DFT results

According to r2SCAN, substitutional F at the O site in amorphous InGaZnO4 (O site originally coordinated by Zn (1.96 Å) and two In (2.03 and 2.08 Å)) (remark: a learned potential made the glass; not checked against measurements; one site in one model; the ion has left its site, so it's more like an interstitial near a neutral vacancy; includes a lasting rearrangement of the glass) has a transition level below conduction band (+1/-1) of -0.28 eV.